Computed values

According to r²SCAN, Cs3Mn4Fe2Sb6 [C2/m] (remark: the magnetic order is undecided) has a largest atomic moment of 4.04 μB, a magnetisation of 0.22 T, a size of the spin polarisation at Fermi level of 100 % and a lead of parallel spins over the best other order of -252 meV per magnetic atom.
At the r²SCAN level, LaEuO2Se [I4mm] shows a largest atomic moment of 6.08 μB, a magnetisation of 0.70 T, a size of the spin polarisation at Fermi level of 97 % and a lead of parallel spins over the best other order of 4 meV per magnetic atom.
At the r²SCAN level, YTh2HO5 [P3m1] shows a volume of 14.0 Å³ per atom.
At the r2SCAN+rVV10 level, TlAg3Te2 [C2/m] shows a volume of 26.3 Å³ per atom.
According to r2SCAN+rVV10, CsBiSe2 [C2/c] has a volume of 40.5 Å³ per atom.
At the r2SCAN+U level, MnAl2Cl8 [C2/m] (remark: the magnetic order is undecided) shows a largest atomic moment of 4.51 μB, a magnetisation of 0.19 T and a lead of parallel spins over the best other order of 0.0 meV per magnetic atom.
At the r²SCAN level, ThFeGe [I4_1md] shows a volume of 21.1 Å³ per atom.
According to r2SCAN+rVV10, Hf2ON2 [Pbcn] has an energy of formation of -2.44 eV per atom.